Calculated properties

At the PBEsol level, the (10-10) surface of Sr2MgS3 (P-3m1) (3.5 Å film) shows an electron affinity (EA) of 2.85 eV.